{"formula": "reaction Co(acac)2(g) + 2 SiH4(g) → CoSi2(s) + CH3CHCHC(CH3)O(g) + CH3CCH(g) + HCHO(g) + CO(g) + 3 H2(g) + H2O(g)", "case": "acac: acetylacetonate", "xc": "ωB97M(2) with measured sublimation enthalpies and rev-vdW-DF2's formation energy of the solid", "remark": "the same calculation in ωB97M-V missed its lab check", "reaction enthalpy at 298 K [eV]": 1.83}
{"formula": "the reaction NbCp(CO)4(g) + 4 SiH3Cl(g) → NbSi2(s) + 5/3 CH3CCH(g) + 2 SiCl2(g) + 4 CO(g) + 31/6 H2(g)", "xc": "ωB97M-V with measured sublimation enthalpies and rev-vdW-DF2's formation energy of the solid", "remark": "this method missed its lab check", "reaction enthalpy at 298 K [eV]": 4.56}
{"formula": "the reaction Ru(acac)2(CO)2(g) + 8 O2(g) → Ru(s) + 10 CO2(g) + 2 CO(g) + 7 H2(g)", "case": "acac: acetylacetonate", "xc": "ωB97M(2) with measured sublimation enthalpies", "remark": "the same calculation in ωB97M-V missed its lab check", "reaction enthalpy at 298 K [eV]": -30.74}
{"formula": "reaction Ir(EtCp)(CO)2(g) + 1/4 O2(g) → Ir(s) + cyclo[C(CHCH3)CHCHCHCH](g) + 2 CO(g) + 1/2 H2O(g)", "xc": "ωB97M-V with measured sublimation enthalpies", "remark": "this method missed its lab check", "reaction enthalpy at 298 K [eV]": 0.67}
{"formula": "the reaction Rh(C2H4)2(acac)(g) + 43/2 O3(g) → Rh(s) + 7 CO2(g) + 2 CO(g) + 43/2 O2(g) + 15/2 H2O(g)", "case": "acac: acetylacetonate", "xc": "CCSD(T) with measured sublimation enthalpies", "reaction enthalpy at 298 K [eV]": -79.32}
{"formula": "the reaction TiCpCl3(g) + 5/2 [AlI3]2(g) + 15/2 H2(g) → Al3Ti(s) + AlCp(g) + AlCl3(g) + 15 HI(g)", "xc": "ωB97M(2) with measured sublimation enthalpies and rev-vdW-DF2's formation energy of the solid", "remark": "the same calculation in ωB97M-V missed its lab check", "reaction enthalpy at 298 K [eV]": 17.40}
{"formula": "reaction of Mo(C₆H₆)₂ gas with 6 CH₃CH(CH₃)OH gas to form solid molybdenum, 6 CH₃C(CH₃)O(g) and 6 C₂H₄(g)", "xc": "ωB97M(2) with measured sublimation enthalpies", "remark": "the same calculation in ωB97M-V missed its lab check", "reaction enthalpy at 298 K [eV]": 3.96}
{"formula": "the reaction MoO2Br2(g) + 10 SiH3Cl(g) → MoSi2(s) + SiBr2(g) + 5 SiCl2(g) + 2 SiO(g) + 15 H2(g)", "xc": "CCSD(T) with measured sublimation enthalpies and rev-vdW-DF2's formation energy of the solid", "reaction enthalpy at 298 K [eV]": 7.36}